Computed values

PBEsol predicts that Rh2CrTe4 in C2/m has a shortest Rh–neighbor distance in the first coordination shell of 2.632 Å and a largest Rh–ligand distance in the first coordination shell of 2.762 Å.
r2SCAN predicts that CrRu2Rh6 in C2/m has a shortest Rh–neighbor distance in the first coordination shell of 2.583 Å and a largest Rh–ligand distance in the first coordination shell of 2.849 Å.
r²SCAN+rVV10 predicts that Ni2MnRhSe8 in C2/m (remark: not the ground state) has a shortest Rh–neighbor distance in the first coordination shell of 2.454 Å and a largest Rh–ligand distance in the first coordination shell of 2.472 Å.
r2SCAN predicts that PtRh6Mg in C2/m has a shortest Rh–neighbor distance in the first coordination shell of 2.677 Å and a largest Rh–ligand distance in the first coordination shell of 2.753 Å.